When the N$_{C}$–O$_{C}$ complex in 4H-silicon carbide (P6$_3$mc) (4H polytype, charge 0, spin 1/2, on the hexagonal site of C and the quasi-cubic site of C, about Cs symmetry, nucleus: C with 4 Si at 1.86 to 1.89 Å, 4.46 Å from the atom with the most spin, mean of 2 alike) is calculated with DD-PBE0 on HSE06 geometries (remark: this charge is never the stable one), the A$_{iso}$(¹³C) is 16.3 MHz, the dipolar part of the ¹³C hyperfine interaction, (A∥ − A$_{iso}$)/2 is 0.70 MHz and the N↑ − N↓ in the atom's Voronoi cell is 0.010 electrons.